DFT results

compound	space group	case	method	remark	result
LuZnSn2	-	(100)-oriented film, around 8 angstroms thick, outermost lutetium swapped out for yttrium	DFT (PBEsol)	-	mean distance to the nearest neighbour 2.846 Å; height between the outermost atoms 6.747 Å; distance from a replaced site to the nearest atom of the rest of the film 3.004 Å
pyrite-type PtO2	-	(001) face, slab thickness = 12.3 Å	r2SCAN meta-GGA	-	mean distance to the nearest neighbour 1.978 Å; distance between the film's outermost nuclei 11.57 Å; shortest distance between two atoms 1.884 Å
cubic La2RuPd	Fm-3m	(110) face, slab thickness = 10.1 Å	r2SCAN meta-GGA	-	mean distance to the nearest neighbour 2.712 Å; distance between the film's outermost nuclei 7.770 Å; shortest distance between two atoms 2.565 Å
Nb8Mn	I4/mmm	(100) surface, 9.7 Å film	r2SCAN meta-GGA	-	mean distance to the nearest neighbour 2.682 Å; distance between the film's outermost nuclei 7.832 Å; shortest distance between two atoms 2.556 Å
Sc4IrNi2	R-3m	(0001) surface, 7.2 Å film	r2SCAN meta-GGA	-	mean distance to the nearest neighbour 2.669 Å; distance between the film's outermost nuclei 5.415 Å; shortest distance between two atoms 2.640 Å
Rh5Zn4Si	P4/mmm	(101) surface, 11.6 Å film	r2SCAN meta-GGA	-	mean distance to the nearest neighbour 2.487 Å; distance between the film's outermost nuclei 10.86 Å; shortest distance between two atoms 2.298 Å
tetragonal BaPdInSn2	I4mm	(100) face, slab thickness = 4.8 Å	r2SCAN meta-GGA	-	mean distance to the nearest neighbour 2.827 Å; distance between the film's outermost nuclei 3.398 Å; shortest distance between two atoms 2.612 Å
Cu3Au-type NbIr3	-	(311) face, slab thickness = 4.7 Å	r2SCAN meta-GGA	-	mean distance to the nearest neighbour 2.584 Å; distance between the film's outermost nuclei 3.406 Å; shortest distance between two atoms 2.559 Å
Sc2MoGa5	I4mm	(100) surface, 9.2 Å film	r2SCAN meta-GGA	-	mean distance to the nearest neighbour 2.619 Å; distance between the film's outermost nuclei 8.594 Å; shortest distance between two atoms 2.482 Å
orthorhombic Ca2SnO4	Pbam	(100) face, slab thickness = 8.6 Å	HSE06 hybrid DFT	-	mean distance to the nearest neighbour 2.118 Å; distance between the film's outermost nuclei 8.063 Å; shortest distance between two atoms 1.968 Å
monoclinic AgBi2S3Cl	P21/m	(010) face, slab thickness = 4.0 Å	DFT (PBEsol)	-	mean distance to the nearest neighbour 2.467 Å; distance between the film's outermost nuclei 2.989 Å; shortest distance between two atoms 2.372 Å
CdAs2	Pna21	(100) surface, 10.3 Å film	r2SCAN meta-GGA	-	mean distance to the nearest neighbour 2.482 Å; distance between the film's outermost nuclei 8.253 Å; shortest distance between two atoms 2.406 Å
hexagonal Cu11Al	P-62m	(10-10) face, slab thickness = 11.4 Å	r2SCAN meta-GGA	-	mean distance to the nearest neighbour 2.478 Å; distance between the film's outermost nuclei 10.01 Å; shortest distance between two atoms 2.439 Å
tetragonal RhCo	I41/amd	(101) face, slab thickness = 13.0 Å	DFT (PBEsol)	-	mean distance to the nearest neighbour 2.495 Å; distance between the film's outermost nuclei 11.85 Å; shortest distance between two atoms 2.391 Å
tetragonal TaMoO4	I41md	(100) face, slab thickness = 3.4 Å	r2SCAN meta-GGA	-	mean distance to the nearest neighbour 1.928 Å; distance between the film's outermost nuclei 2.556 Å; shortest distance between two atoms 1.849 Å
Y3RuIn3Ge2	P-62m	(10-10) surface, 12.5 Å film	r2SCAN meta-GGA	-	mean distance to the nearest neighbour 2.834 Å; distance between the film's outermost nuclei 11.03 Å; shortest distance between two atoms 2.772 Å
monoclinic Mo2SSe2Te	Cm	2D sheet, 4 monolayers	HSE06+D3	-	mean distance to the nearest neighbour 2.476 Å; height between the outermost atoms 23.73 Å; mean spacing of the layers 6.777 Å
monoclinic CoMnS3	P21/m	(010) face, slab thickness = 6.5 Å	DFT (PBEsol)	doubtful	mean distance to the nearest neighbour 2.130 Å; distance between the film's outermost nuclei 5.518 Å; shortest distance between two atoms 2.092 Å
YFeF6	C2/m	(100) surface, 5.2 Å film	DFT (PBEsol)	-	mean distance to the nearest neighbour 1.916 Å; distance between the film's outermost nuclei 5.871 Å; shortest distance between two atoms 1.844 Å
BaPd2Sb2	-	(100)-oriented film, around 7 angstroms thick, outermost palladium swapped out for nickel	DFT (PBEsol)	-	mean distance to the nearest neighbour 2.707 Å; height between the outermost atoms 4.936 Å; distance from a replaced site to the nearest atom of the rest of the film 2.474 Å
Ca2Ir2InSn3	Cm	(010) surface, 4.3 Å film	r2SCAN meta-GGA	-	mean distance to the nearest neighbour 2.686 Å; distance between the film's outermost nuclei 3.781 Å; shortest distance between two atoms 2.607 Å
tetragonal Ti5Ga3	I4/mcm	(101) face, slab thickness = 8.9 Å	r2SCAN meta-GGA	-	mean distance to the nearest neighbour 2.629 Å; distance between the film's outermost nuclei 7.563 Å; shortest distance between two atoms 2.521 Å
rhombohedral Pd2AuBi4	R-3m	(10-11) face, slab thickness = 3.9 Å	r2SCAN meta-GGA	-	mean distance to the nearest neighbour 2.823 Å; distance between the film's outermost nuclei 1.980 Å; shortest distance between two atoms 2.800 Å
rhombohedral SiBiTe3	R-3	2D sheet, 1L	HSE06+D3	-	mean distance to the nearest neighbour 2.599 Å; height between the outermost atoms 3.969 Å; lattice constant a 7.271 Å
hexagonal Sc3CoGa3Sn2	P-62m	(10-10) face, slab thickness = 18.0 Å	r2SCAN meta-GGA	-	mean distance to the nearest neighbour 2.609 Å; distance between the film's outermost nuclei 16.58 Å; shortest distance between two atoms 2.467 Å
tetragonal CoPt3	P4/mmm	(110) face, slab thickness = 3.8 Å	r2SCAN meta-GGA	-	mean distance to the nearest neighbour 2.595 Å; distance between the film's outermost nuclei 1.905 Å; shortest distance between two atoms 2.556 Å
orthorhombic Fe5Ni6Cu	Cmmm	(010) face, slab thickness = 15.8 Å	DFT (PBEsol)	-	mean distance to the nearest neighbour 2.454 Å; distance between the film's outermost nuclei 14.10 Å; shortest distance between two atoms 2.423 Å
Ta3W4Mo	P4/mmm	(110) surface, 11.3 Å film	r2SCAN meta-GGA	-	mean distance to the nearest neighbour 2.724 Å; distance between the film's outermost nuclei 9.053 Å; shortest distance between two atoms 2.655 Å
rhombohedral Mg4CdTe5	R3m	(11-20) face, slab thickness = 4.6 Å	HSE06 hybrid DFT	-	mean distance to the nearest neighbour 2.721 Å; distance between the film's outermost nuclei 2.853 Å; shortest distance between two atoms 2.713 Å
cubic CoSe2	Fd-3m	(001) face, slab thickness = 9.6 Å	DFT (PBEsol)	-	mean distance to the nearest neighbour 2.277 Å; distance between the film's outermost nuclei 7.197 Å; shortest distance between two atoms 2.194 Å
cubic Ta2NbRu	Fm-3m	(110) face, slab thickness = 9.0 Å	r2SCAN meta-GGA	-	mean distance to the nearest neighbour 2.688 Å; distance between the film's outermost nuclei 7.065 Å; shortest distance between two atoms 2.632 Å
tetragonal Sc2FeIn	P4/mmm	(110) face, slab thickness = 9.0 Å	r2SCAN meta-GGA	doubtful	mean distance to the nearest neighbour 2.735 Å; distance between the film's outermost nuclei 7.001 Å; shortest distance between two atoms 2.511 Å